Computed values

- SSeZr (space group No. 186): r²SCAN+D3(BJ) volume 24.4 Å^3/atom
- magnesium tantalum niobium nitride (Mg4TaNbN6) (space group No. 5): PET-OMAD-S (machine-learned potential) volume 12.2 Å^3/atom
- CaAgSeCl (space group R-3m), -1.5% biaxial strain in the (0001) plane: HSE06+D3 volume 24.5 Å^3/atom
- Ta-Mn-Ir-Al compound TaMnIrAl (space group No. 216): BLYP volume 14.9 Å^3/atom